[GGA-PBEsol] Ti4CrPd3 (P4/mmm), (110) surface, 4.1 Å film: mean nearest-neighbour distance = 2.505 Å, slab thickness d between the centres of the outermost atoms = 2.317 Å, shortest interatomic distance = 2.352 Å
[BEEF-vdW] tetragonal GaPt2SiY (P4/nmm), (100) surface plane, 4.1 Å thin film: DOS within ~0.2 eV of E_F = 0.570 states/eV per atom
[r²SCAN] cubic BiGaZn (F-43m): bulk elastic modulus = 51 GPa
[HISS] tetragonal HgNaPS4 (I-4), (100) surface plane, 6.3 Å thin film: ionization potential (IP) = 6.75 eV
[r²SCAN] NaZr2AsTe2 (R-3m), Hf substituting for Zr, 1 in 8: lattice constant a = 4.018 Å, c-axis lattice parameter = 32.46 Å, doped-site bond distance d_avg, averaged over the 6 nearest neighbours = 2.815 Å, change in average atomic volume = -0.247 %
[r²SCAN] beta-K2SO4-type barium orthosilicate, substitutional Ga impurity at the Si site, 1/4 substitution: ΔE_sub = 6.37 eV
[r²SCAN] α-Cs3Sb2Cl9 (P-3m1), Ge substituting for Sb, 1 in 4 (remark: doubtful: the moment doesn't fit the electron count, so bands are partly filled on this k-mesh): total spin moment per cell = 0.778 μ_B, largest local spin magnetic moment μ_spin = 0.205 μ_B
[LDA] monoclinic AsGaIn7P7 (Pm): calculated widest gap in the density of states around E_F = 0.397 eV, calculated energy gap between occupied and unoccupied states = 0.397 eV